Computed values

Al5GaCo6 [No. 65], (010) slab, 18.0 Å film
functional: DFT (r2SCAN)
density of electronic states g(E) within roughly 0.2 eV on either side of the Fermi level: 0.427 states/eV per atom

ZrSc2Mg2, (001) slab, about 11 Å thick (on the ordered crystal's own axes), with Li for the outermost Mg
functional: hybrid DFT (HSE06)
density of electronic states g(E) within roughly 0.2 eV on either side of the Fermi level: 0.784 states/eV per atom

CaYAuSn [F-43m], (110) surface, 12.9 Å film
functional: DFT (r2SCAN)
density of electronic states g(E) within roughly 0.2 eV on either side of the Fermi level: 0.343 states/eV per atom

IrBaAs2 [No. 63], (001) slab, 6.8 Å film
functional: SOGGA
density of electronic states g(E) within roughly 0.2 eV on either side of the Fermi level: 0.820 states/eV per atom

Zn2Au2Ni, (001) slab, about 11 Å thick (on the ordered crystal's own axes), with Mg for the outermost Zn
functional: DFT (LDA)
density of electronic states g(E) within roughly 0.2 eV on either side of the Fermi level: 0.448 states/eV per atom

WRhNi6 [I4/mmm], (100) surface, 9.1 Å film
functional: DFT-PBEsol
density of electronic states g(E) within roughly 0.2 eV on either side of the Fermi level: 1.301 states/eV per atom
spin polarization near the Fermi level: -21.25 %
maximum spin magnetic moment on a single atom: 0.336 μB

SbSe2 [P-3m1]
functional: HSE06+D3(BJ)
density of electronic states g(E) within roughly 0.2 eV on either side of the Fermi level: 0.459 states/eV per atom
mean carrier speed at the Fermi energy: 5.465 10⁵ m/s

SnV2ZrSe8 [No. 5], nanosheet, 1 layer
functional: rMS-RPBEl
density of electronic states g(E) within roughly 0.2 eV on either side of the Fermi level: 0.275 states/eV per atom
spin polarization near the Fermi level: 65.06 %
maximum spin magnetic moment on a single atom: 1.419 μB

Rh4InSe8 [F-43m], (001) surface, 5.3 Å film
functional: DFT (LDA)
density of electronic states g(E) within roughly 0.2 eV on either side of the Fermi level: 0.661 states/eV per atom

SnV [No. 139], (001) slab, 14.8 Å film
functional: DFT (r2SCAN)
density of electronic states g(E) within roughly 0.2 eV on either side of the Fermi level: 0.579 states/eV per atom

Cu2GeSSe2 [Imm2], (010) surface, 11.5 Å film
functional: mBEEF
density of electronic states g(E) within roughly 0.2 eV on either side of the Fermi level: 0.151 states/eV per atom

Rh2Ti2Y [No. 139]
functional: DFT (r2SCAN)
density of electronic states g(E) within roughly 0.2 eV on either side of the Fermi level: 0.969 states/eV per atom

ZnRu5Nb4 [No. 123], (110) slab, 8.9 Å film
functional: DFT (LDA)
remark: doubtful
density of electronic states g(E) within roughly 0.2 eV on either side of the Fermi level: 0.640 states/eV per atom

Ti4TaMn [C2/m], (010) surface, 8.9 Å film
functional: optPBE-vdW
density of electronic states g(E) within roughly 0.2 eV on either side of the Fermi level: 1.276 states/eV per atom

Al5Ni2La [No. 71], (010) slab, 10.5 Å film
functional: DFT-PBEsol
density of electronic states g(E) within roughly 0.2 eV on either side of the Fermi level: 0.428 states/eV per atom

GaNi2Y, (11-20) slab, about 12 Å thick (on the ordered crystal's own axes)
functional: hybrid DFT (HSE06)
density of electronic states g(E) within roughly 0.2 eV on either side of the Fermi level: 0.537 states/eV per atom

Zn2Au2Pd5 [No. 12], (100) slab, 11.2 Å film
functional: r2SCAN+SOC
density of electronic states g(E) within roughly 0.2 eV on either side of the Fermi level: 0.468 states/eV per atom

Rh2Mo [No. 62], (001) slab, 4.1 Å film
functional: hybrid DFT (HSE06)
density of electronic states g(E) within roughly 0.2 eV on either side of the Fermi level: 0.674 states/eV per atom

Zr3Te [P4/mmm], (110) surface, 10.5 Å film
functional: SCAN+rVV10
density of electronic states g(E) within roughly 0.2 eV on either side of the Fermi level: 1.034 states/eV per atom

CuAgLa2 [No. 31], (100) slab, 7.0 Å film
functional: DFT (r2SCAN)
density of electronic states g(E) within roughly 0.2 eV on either side of the Fermi level: 0.994 states/eV per atom

CoIr2 [No. 12], (100) slab, 18.6 Å film
functional: SOGGA
density of electronic states g(E) within roughly 0.2 eV on either side of the Fermi level: 1.288 states/eV per atom
spin polarization near the Fermi level: -5.84 %
maximum spin magnetic moment on a single atom: 1.592 μB

AlFeGe [No. 129]
functional: DFT-PBEsol
density of electronic states g(E) within roughly 0.2 eV on either side of the Fermi level: 0.646 states/eV per atom
VRH shear modulus G: 78.22 GPa
Young's modulus (Voigt–Reuss–Hill average): 198.5 GPa
elastic modulus C11: 254.6 GPa
elastic modulus C12: 54.86 GPa
elastic modulus C13: 97.29 GPa

NbMo3 [Fm-3m], (110) surface, 8.9 Å film
functional: hybrid DFT (HSE06)
remark: doubtful
density of electronic states g(E) within roughly 0.2 eV on either side of the Fermi level: 0.593 states/eV per atom

Al2NiSr [No. 160]
functional: r2SCAN+rVV10
density of electronic states g(E) within roughly 0.2 eV on either side of the Fermi level: 0.600 states/eV per atom
mean carrier speed at the Fermi energy: 4.370 10⁵ m/s